pyrochlore Lu2Hf2O7 by MACE-MPA-0 (machine-learned potential) → bulk modulus 193 GPa
CaMnSe2O8 (C2/m) by CHGNet 0.3.0 (machine-learned potential) → bulk modulus 39 GPa